Simulation summary

We ran r2SCAN with HSE06 band edges on a vacant Sc site in rhombohedral copper scandium oxide (remark: further charges may be stable) and found that its ZPL energy for electron capture by the -2 charge state is 2.70 eV.
We ran DD-RSH-CAM on Zr incorporated on the Sc sublattice in yttrium scandate (YScO3) in Ibca, no. 73 (Wyckoff position 8c at (0.46, 0, 0.25)) and found that its (2-/3-) defect level above the top of the valence band is 6.64 eV and its (2-/3-) defect level below the bottom of the conduction band is 0.30 eV.
We ran r2SCAN+rVV10 on the (010) surface of Sm(IO3)3·2H2O in P-1 (ending in half a plane of O over half a plane of H, O, 2 H, half a plane of O and IO) and found that its surface energy per unit area is 0.50 J/m².
When the Li self-interstitial in lithium scandate (LiScO2) in I4_1/amd, no. 141 is calculated with r2SCAN with HSE06 band edges (remark: further charges may be stable), the N_unpaired (q = +1) is 0.00 and the N_unpaired (q = 0) is 1.